Simulation summary

At the hybrid DFT (HSE06) level, the (010) surface of Ca2ZnNAs (P21/m) (5.7 Å film) shows a mean distance to the nearest neighbour of 2.194 Å, a distance between the film's outermost nuclei of 5.101 Å and a shortest distance between two atoms of 1.833 Å.
At the DFT (r2SCAN) level, L1₂-ordered Pd₃Ag(111) surface (6.8 Å thin film) shows a mean distance to the nearest neighbour of 2.771 Å, a distance between the film's outermost nuclei of 4.732 Å and a shortest distance between two atoms of 2.765 Å.
At the DFT (r2SCAN) level, Y₂ScZn(110) surface (P4mm) (12.1 Å thin film) shows a mean distance to the nearest neighbour of 3.010 Å, a distance between the film's outermost nuclei of 9.876 Å and a shortest distance between two atoms of 2.759 Å.
According to DFT (r2SCAN), IrAsTe(001) surface (P2₁/c) (9.3 Å thin film) has a mean distance to the nearest neighbour of 2.467 Å, a distance between the film's outermost nuclei of 7.444 Å and a shortest distance between two atoms of 2.365 Å.